Computed values

With r²SCAN with HSE06 band edges, we obtain for interstitial Ga in Ga3AlN4 [Cm] (remark: further charges may be stable) a number of singly occupied orbitals in the +3 charge state of 0.00, a number of singly occupied orbitals in the +2 charge state of 1 and a number of singly occupied orbitals in the +1 charge state of 0.00.

Calculations on S substituting for F (S_{F}) in orthorhombic KCaF₃ [Pnma, No. 62] (8d site (0.21, 0.54, 0.71)) with r²SCAN with HSE06 band edges (remark: further charges may be stable) yield an E(3+/2+) - E_VBM of 2.37 eV, an E_CBM - E(3+/2+) of 6.60 eV, an E(2+/+) - E_VBM of 2.71 eV, an E_CBM - E(2+/+) of 6.25 eV, an E(+/0) - E_VBM of 3.45 eV and an E_CBM - E(+/0) of 5.51 eV.

With r2SCAN, we obtain for the (101) surface of RhSn2 [I4/mcm] (ending in Sn over Rh) a γ_surf of 0.8 J/m^2.

With DD-RSH-CAM, we obtain for N on the Ga site (N_{Ga}) in ordered Ga₀.₁₂₅Al₀.₈₇₅N [Cm, No. 8] an E(2+/+) - E_VBM of 1.75 eV, an E_CBM - E(2+/+) of 4.30 eV, an E(+/0) - E_VBM of 2.92 eV, an E_CBM - E(+/0) of 3.13 eV, an E(0/-) - E_VBM of 3.30 eV and an E_CBM - E(0/-) of 2.75 eV.